Simulation summary

When an O atom (bonded to 2 In and 1 Ga; 3.02 Å from the defect) at an O vacancy holding one H (charge +1; as H on metal; the missing O was bonded to 3 In and 1 Zn; nearest metals Zn at 1.9 Å, In at 2.0 Å, In at 2.4 Å, In at 2.4 Å and Ga at 3.5 Å) in amorphous InGaZnO4 is calculated with LAK on r²SCAN geometries (remark: such values missed their lab check; a learned potential made the glass), the quadrupole coupling C_Q of ¹⁷O is 5.21 MHz.